gaseous MnCp(CO)(PH3)⁻, doublet, anion of: carbonyl(cyclopentadienyl)(phosphine)manganese by ωB97X-D3(BJ) -> Hirshfeld spin population on the carbonyl ligand -0.19, Hirshfeld spin population on the phosphine ligand -0.07